N2H4* → NH2NH* + H* step on an Rh(111) slab with 2.5 Me-amd per nm² already adsorbed, 1.57 nm² cell, Me-amd: N,N'-dimethylacetamidinate by optB88-vdW//rev-vdW-DF2 (remark: the same calculation in rev-vdW-DF2 missed its lab check on clean surfaces' barriers; any barrier to entering the layer is left out) -> transition-state energy relative to the gas-phase reactant -0.48 eV
H2* → 2 H* on Al/Ni-terminated NiAl(110) at 4.3 N(CH3)2 nm⁻² precoverage, in-plane cell area 0.94 nm² by RPBE//rev-vdW-DF2 (remark: the barrier may be far too high, as the path may not begin at the reactant's lowest pose; any barrier to entering the layer is left out) -> transition-state energy relative to the gas-phase reactant 0.61 eV
reaction H2O2* → 2 OH* on Ir(111) precovered with 2.5 Me-amd per nm², 1.61 nm² cell, Me-amd: N,N'-dimethylacetamidinate by RPBE//rev-vdW-DF2 (remark: any barrier to entering the layer is left out) -> transition-state energy relative to the gas-phase reactant -0.06 eV
dissociation of adsorbed NiCl2 into NiCl* and Cl* on the Ni/Si-terminated (111) surface of NiSi at a Cl precoverage of 6.9 nm⁻², in-plane cell area 1.16 nm² by rev-vdW-DF2 (remark: this method missed its lab check on clean surfaces' barriers; the saddle has no imaginary mode on a rigid slab; the layer rearranges into a higher form than its reference, and a lower one may exist) -> transition-state energy relative to the gas-phase reactant -1.94 eV, TS energy shift, covered minus clean surface, gas-referenced 2.00 eV
reaction Si2H6* → SiH3SiH2* + H* on Si-terminated PtSi(011) (axes b < a < c) precovered with 3.8 CH3 per nm², in-plane cell area 1.58 nm² by r2SCAN+rVV10//rev-vdW-DF2 (remark: the same calculation in rev-vdW-DF2 missed its lab check on clean surfaces' barriers; any barrier to entering the layer is left out) -> transition-state energy relative to the gas-phase reactant -0.21 eV
CH3CH2I* → C2H5* + I* on Mo(110) precovered with 4.5 N(CH3)2/nm², in-plane cell area 1.12 nm² by r2SCAN+rVV10//rev-vdW-DF2 (remark: the same calculation in rev-vdW-DF2 missed its lab check on clean surfaces' barriers; the layer rearranges into a higher form than its reference, and a lower one may exist; the barrier may be too low, as DFT didn't follow the whole path; any barrier to entering the layer is left out; the top lies below the separated reactants or products) -> transition-state energy relative to the gas-phase reactant -0.76 eV
reaction Ru(Me-amd)2(CO)2* → Ru(CH3NC(CH3)NCH2)(Me-amd)(CO)2* + H* on Al-terminated RuAl(100) precovered with 22.3 Ru per nm², 1.61 nm² cell, Me-amd: N,N'-dimethylacetamidinate by optB88-vdW//rev-vdW-DF2 (remark: the same calculation in rev-vdW-DF2 missed its lab check on clean surfaces' barriers; the search may have missed a lower arrangement of the layer) -> transition-state energy relative to the gas-phase reactant -6.00 eV
decomposition of AlH(CH3)2* to Al(CH3)2* + H* over Al/Co-terminated CoAl(110) in the presence of coadsorbed CH3 (6.6 nm⁻²), in-plane cell area 0.91 nm² by r2SCAN+rVV10//rev-vdW-DF2 (remark: the same calculation in rev-vdW-DF2 missed its lab check on clean surfaces' barriers; the slab's lower magnetic state isn't used) -> transition-state energy relative to the gas-phase reactant -1.88 eV, TS energy shift, covered minus clean surface, gas-referenced 0.94 eV
decomposition of SiH2I2* to SiH2I* + I* over silicon-terminated Mo3Si(110) with preadsorbed bromine (7.4 atoms/nm²), in-plane cell area 1.35 nm² by r2SCAN+rVV10//rev-vdW-DF2 (remark: the same calculation in rev-vdW-DF2 missed its lab check on clean surfaces' barriers; the layer rearranges into a higher form than its reference, and a lower one may exist; any barrier to entering the layer is left out) -> transition-state energy relative to the gas-phase reactant 1.38 eV
reaction Sc(acac)3* → Sc(CH3C(O)CHC(CH2)O)(acac)2* + H* on Al/Sc-terminated Al3Sc(111) precovered with 15.3 Al per nm², 2.03 nm² cell, acac: acetylacetonate by r2SCAN+rVV10//rev-vdW-DF2 (remark: the same calculation in rev-vdW-DF2 missed its lab check on clean surfaces' barriers; the surface itself rearranges; the layer rearranges into a higher form than its reference, and a lower one may exist) -> transition-state energy relative to the gas-phase reactant -0.94 eV
decomposition of NH3* to NH2* + H* over silicon-terminated TaSi2(10-12) with preadsorbed nitrogen (7.9 atoms/nm²), in-plane cell area 1.53 nm² by rev-vdW-DF2 (remark: this method missed its lab check on clean surfaces' barriers; the barrier may be too high, as the path starts above the reactants' lowest state; the surface itself rearranges; the layer rearranges into a higher form than its reference, and a lower one may exist; the search may have missed a lower arrangement of the layer; may include a further rebuilding of the surface; any barrier to entering the layer is left out) -> transition-state energy relative to the gas-phase reactant -0.17 eV
reaction SiI3N(CH3)2* → SiI2N(CH3)2* + I* on Si-terminated ZrSi2(021) (axes c < a < b) by RPBE//rev-vdW-DF2 -> transition-state energy relative to the gas-phase reactant 0.55 eV
reaction AlCl3* → AlCl2* + Cl* on Al-terminated θ-CuAl2(001) precovered with 2.2 dmap per nm², 1.83 nm² cell, dmap: 1-dimethylamino-2-propoxide by RPBE//rev-vdW-DF2 (remark: the layer rearranges into a higher form than its reference, and a lower one may exist) -> transition-state energy relative to the gas-phase reactant 0.38 eV
Si2Cl6(ads) → SiCl2SiCl3(ads) + Cl(ads) on C54 TiSi2(111) (Si termination, C6H6 precoverage 1.7 nm⁻²), in-plane cell area 1.82 nm² by RPBE//rev-vdW-DF2 -> transition-state energy relative to the gas-phase reactant 1.26 eV
the reaction Ru(cod)(CO)3* → Ru(cod)(CO)2* + CO* on Ru(0001) precovered with 10.1 H per nm², 1.59 nm² cell, cod: 1,5-cyclooctadiene by RPBE//rev-vdW-DF2 (remark: the search may have missed a lower arrangement of the layer; the top lies below the separated reactants or products) -> transition-state energy relative to the gas-phase reactant -0.65 eV
the reaction SiH3N(CH3)2* → N(CH3)2* + SiH3* on Ru/Si-terminated CsCl-type RuSi(110) precovered with 4.1 N(CH3)2 per nm², 0.97 nm² cell by RPBE//rev-vdW-DF2 (remark: the saddle has no imaginary mode on a rigid slab; the surface itself rearranges; the layer rearranges into a higher form than its reference, and a lower one may exist; further bonds break past the saddle) -> transition-state energy relative to the gas-phase reactant 3.00 eV, TS energy shift, covered minus clean surface, gas-referenced 2.77 eV
decomposition of SiH4* to SiH3* + H* over silicon-terminated CoSi2(111) with preadsorbed chlorine (9.9 atoms/nm²), in-plane cell area 1.12 nm² by r2SCAN+rVV10//rev-vdW-DF2 (remark: the same calculation in rev-vdW-DF2 missed its lab check on clean surfaces' barriers; the layer has a lower arrangement that the search missed; the surface itself rearranges; the layer rearranges into a higher form than its reference, and a lower one may exist; may include a further rebuilding of the surface) -> transition-state energy relative to the gas-phase reactant 1.82 eV
the reaction Al(N(CH3)2)2(Cp)* → Al(N(CH3)2)2* + (Cp)* on Al-terminated Ni2Al3(10-11) by RPBE//rev-vdW-DF2 -> transition-state energy relative to the gas-phase reactant -0.70 eV
reaction RhCl(CO)2* → Rh(CO)2* + Cl* on Si-terminated MnP-type RhSi(011) (axes b < a < c) precovered with 7.6 Cl per nm², in-plane cell area 1.58 nm² by rev-vdW-DF2 (remark: this method missed its lab check on clean surfaces' barriers; the layer rearranges into a higher form than its reference, and a lower one may exist; any barrier to entering the layer is left out) -> transition-state energy relative to the gas-phase reactant -1.97 eV
reaction AlH3(N(CH3)3)* → AlH3* + N(CH3)3* on Al-terminated Al3Ta(110) precovered with 15.1 F per nm², in-plane cell area 1.4 nm² by optB88-vdW//rev-vdW-DF2 (remark: the same calculation in rev-vdW-DF2 missed its lab check on clean surfaces' barriers; the layer has a lower arrangement that the search missed; the surface itself rearranges; counts from the reactant's rearranged layer; the top may be too high, as its layer is in a higher form than the reactant's; the search may have missed a lower arrangement of the layer; may include a further rebuilding of the surface; any barrier to entering the layer is left out; only an estimate, as no saddle converged) -> transition-state energy relative to the gas-phase reactant -0.76 eV